Crystal, Case, Theory, Remark, Relative energy of the final state (zero: separated neutral site and NH3 gas molecule) [eV]
non-defective Ga–O bond near the interface of amorphous SiO2 on the β-Ga2O3(-201) surface, "0.0 Å into the β-Ga2O3 from interface 1, total charge 0, reaction: Ga-O + NH3 → Ga-NH2 + H-O", DFT-HSE06, one path at one site in one model; an end point may not be fully relaxed; not checked against measurements, 0.89